Task: estimate the DFT-r2SCAN result for BaMg5 (F-43m).
Answer: mean Bader atomic volume of barium 31.7 Å^3 and mean Bader atomic volume of magnesium 28.0 Å^3

Task: estimate the r²SCAN+rVV10 result for MoTe2 (P-6m2).
Answer: mean Bader atomic volume of molybdenum 16.1 Å^3 and mean Bader atomic volume of tellurium 34.4 Å^3

Task: estimate the r²SCAN+rVV10 result for Re4Xe3O10F14 (P-1).
Answer: mean Bader atomic volume of rhenium 8.9 Å^3, mean Bader atomic volume of xenon 30.5 Å^3, mean Bader atomic volume of oxygen 16.0 Å^3 and mean Bader atomic volume of fluorine 14.5 Å^3

Task: estimate the r²SCAN+rVV10 result for Y2PdSb2 (P63mc).
Answer: mean Bader atomic volume of yttrium 16.4 Å^3, mean Bader atomic volume of palladium 22.2 Å^3 and mean Bader atomic volume of antimony 35.5 Å^3

Q: What does DFT-r2SCAN give for CaAg4As2 (R-3m)?
A: The mean Bader atomic volume of calcium is 14.1 Å^3, the mean Bader atomic volume of silver is 18.6 Å^3 and the mean Bader atomic volume of arsenic is 25.3 Å^3.

Q: What does DFT-r2SCAN give for WCrMnAl (F-43m)?
A: The mean Bader atomic volume of tungsten is 18.4 Å^3, the mean Bader atomic volume of chromium is 12.4 Å^3, the mean Bader atomic volume of manganese is 14.1 Å^3 and the mean Bader atomic volume of aluminum is 7.5 Å^3.

Q: What does DFT-r2SCAN give for Sc5PtCu4 (P4/mmm)?
A: The mean Bader atomic volume of scandium is 11.3 Å^3, the mean Bader atomic volume of platinum is 26.0 Å^3 and the mean Bader atomic volume of copper is 22.2 Å^3.

Q: What does DFT-r2SCAN give for BaNiGa6 (P4/mmm)?
A: The mean Bader atomic volume of barium is 24.8 Å^3, the mean Bader atomic volume of nickel is 15.3 Å^3 and the mean Bader atomic volume of gallium is 18.8 Å^3.

Task: estimate the DFT-r2SCAN result for Rh5Pt3 (Cmmm).
Answer: mean Bader atomic volume of rhodium 13.5 Å^3 and mean Bader atomic volume of platinum 15.6 Å^3

Task: estimate the r²SCAN+rVV10 result for C32H30N4O10 (P-1).
Answer: mean Bader atomic volume of carbon 9.3 Å^3, mean Bader atomic volume of hydrogen 5.2 Å^3, mean Bader atomic volume of oxygen 17.3 Å^3 and mean Bader atomic volume of nitrogen 14.4 Å^3

Task: estimate the DFT-r2SCAN result for K2BaNb2O7 (I4/mmm).
Answer: mean Bader atomic volume of potassium 19.1 Å^3, mean Bader atomic volume of barium 20.6 Å^3, mean Bader atomic volume of niobium 9.0 Å^3 and mean Bader atomic volume of oxygen 14.3 Å^3

Task: estimate the DFT-r2SCAN result for Fe2NbAl (P4/mmm).
Answer: mean Bader atomic volume of iron 15.5 Å^3, mean Bader atomic volume of niobium 14.2 Å^3 and mean Bader atomic volume of aluminum 9.2 Å^3

Q: What does DFT-r2SCAN give for La2Ag3Au (Pmm2)?
A: The mean Bader atomic volume of lanthanum is 23.1 Å^3, the mean Bader atomic volume of silver is 24.7 Å^3 and the mean Bader atomic volume of gold is 27.4 Å^3.

Q: What does DFT-r2SCAN give for Sc2PtCu (Fm-3m)?
A: The mean Bader atomic volume of scandium is 10.7 Å^3, the mean Bader atomic volume of platinum is 28.8 Å^3 and the mean Bader atomic volume of copper is 19.0 Å^3.

Q: What does r²SCAN+rVV10 give for Hf3VS8 (C2/m)?
A: The mean Bader atomic volume of hafnium is 11.9 Å^3, the mean Bader atomic volume of vanadium is 9.2 Å^3 and the mean Bader atomic volume of sulfur is 27.1 Å^3.

Q: What does DFT-r2SCAN give for Ti3AuC (Pm-3m)?
A: The mean Bader atomic volume of titanium is 9.9 Å^3, the mean Bader atomic volume of gold is 29.3 Å^3 and the mean Bader atomic volume of carbon is 13.1 Å^3.

Task: estimate the r²SCAN+rVV10 result for C6H6N2O8U (Pc).
Answer: mean Bader atomic volume of uranium 14.9 Å^3, mean Bader atomic volume of carbon 7.2 Å^3, mean Bader atomic volume of oxygen 16.3 Å^3, mean Bader atomic volume of nitrogen 14.4 Å^3 and mean Bader atomic volume of hydrogen 2.9 Å^3

Task: estimate the DFT-r2SCAN result for BaCa3Pt (Pm-3m).
Answer: mean Bader atomic volume of barium 45.7 Å^3, mean Bader atomic volume of calcium 22.8 Å^3 and mean Bader atomic volume of platinum 76.3 Å^3

Q: What does DFT-r2SCAN give for Sr5Pt2Zn5 (C2/m)?
A: The mean Bader atomic volume of strontium is 21.5 Å^3, the mean Bader atomic volume of platinum is 32.5 Å^3 and the mean Bader atomic volume of zinc is 31.0 Å^3.

Task: estimate the DFT-r2SCAN result for LaPtZnGe2 (P4/nmm).
Answer: mean Bader atomic volume of lanthanum 21.9 Å^3, mean Bader atomic volume of platinum 23.1 Å^3, mean Bader atomic volume of zinc 16.6 Å^3 and mean Bader atomic volume of germanium 18.5 Å^3

Q: What does DFT-r2SCAN give for SrIrGe2 (Cmcm)?
A: The mean Bader atomic volume of strontium is 19.0 Å^3, the mean Bader atomic volume of iridium is 23.6 Å^3 and the mean Bader atomic volume of germanium is 20.9 Å^3.

Q: What does DFT-r2SCAN give for YScGaGe (Amm2)?
A: The mean Bader atomic volume of yttrium is 16.7 Å^3, the mean Bader atomic volume of scandium is 13.3 Å^3, the mean Bader atomic volume of gallium is 26.4 Å^3 and the mean Bader atomic volume of germanium is 29.2 Å^3.

Task: estimate the r²SCAN+rVV10 result for CrSeBr (P3m1).
Answer: mean Bader atomic volume of chromium 10.6 Å^3, mean Bader atomic volume of selenium 29.4 Å^3 and mean Bader atomic volume of bromine 29.4 Å^3

Q: What does r²SCAN+rVV10 give for ScSbTe (Pnma)?
A: The mean Bader atomic volume of scandium is 12.2 Å^3, the mean Bader atomic volume of antimony is 28.6 Å^3 and the mean Bader atomic volume of tellurium is 34.8 Å^3.